Computed values

Within SCAN+rVV10, NbV3O10 (Pm, #6) (remark: doubtful: the cell and its end members may not have kept one structure) is found to have a mixing enthalpy with respect to P21/m V2O5 and P21/m Nb2O5 of 15.02 meV atom⁻¹. ordered SrMg0.5Zn0.5 (P4/mmm, #123) (shear strain of +2.25% between the [100] and [001] directions) was studied in MN15-L, where its DOS within ~0.2 eV of E_F equals 0.861 states/eV per atom and its mean Fermi speed equals 3.927 10⁵ m/s. Within DFT-LDA, BaCaCu2Zn2 (P-3m1, #164) (keeping the BaCaAg2Zn2 lattice) is found to have a DOS within ~0.2 eV of E_F of 0.654 states/eV per atom. Within HSE06+D3, SO2Cl2 (Fdd2) (at 2 GPa) (remark: doubtful: it relaxed to a cell whose proportions differ from the given one's by over 8%) is found to have a theoretical bandgap energy of 5.89 eV. Within DFT (PBEsol), Sc3HfAl2C2 (P3m1, #156) is found to have a DOS within ~0.2 eV of E_F of 0.628 states/eV per atom, an isotropic shear modulus μ (Hill approximation) of 66.77 GPa, a Young's modulus (Voigt–Reuss–Hill average) of 164.6 GPa, a C11 of 206.3 GPa, a C12 of 65.92 GPa and a C13 of 45.12 GPa. Within SOGGA, PbCd5Te5S (R3, #146) is found to have a mixing enthalpy with respect to R3 PbCd5S6 and R3 PbCd5Te6 of 15.34 meV atom⁻¹. Within HSE06 hybrid DFT, LiBa4CuC2O10 (I-42m) is found to have a V/N of 14.1 Å3/atom. Within HISS, SrZn5 (P6/mmm, #191) (remark: doubtful) is found to have a DOS within ~0.2 eV of E_F of 0.395 states/eV per atom. TaW2Mo (C2/m, #12) was studied in SevenNet-l3i5 (machine-learned potential), where its bulk modulus equals 279 GPa. In the lab, ZnO (hexagonal, P63mc) shows a thermal conductivity of 54 W/(m K) (300 K, mean over crystal axes). In the lab, ZnO (wurtzite, P63mc) shows a thermal conductivity of 60 W/(m K) (in the basal plane). Within r2SCAN meta-GGA, ZnO (P3m1) is found to have a lowest optical-branch frequency at the BZ center (negative for an imaginary mode) of 49.46 cm⁻¹, an isotropic average of the lattice thermal conductivity tensor at 300 K of 35.45 W m⁻¹ K⁻¹, a lattice thermal conductivity perpendicular to the c axis at 300 K of 37.79 W m⁻¹ K⁻¹ and an isotopically pure lattice thermal conductivity κ_pure at 300 K, averaged over x, y and z of 39.11 W m⁻¹ K⁻¹. Hf2Sn3S4Se6 (P3m1, #156) was studied in GW (G0W0 from r2SCAN), where its theoretical direct gap E_g,dir equals 1.851 eV. Within r2SCAN meta-GGA, SrLaAuGa (F-43m) (on the lattice of CaLaAuGa) is found to have a lowest optical-branch frequency at the BZ center (negative for an imaginary mode) of 67.35 cm⁻¹.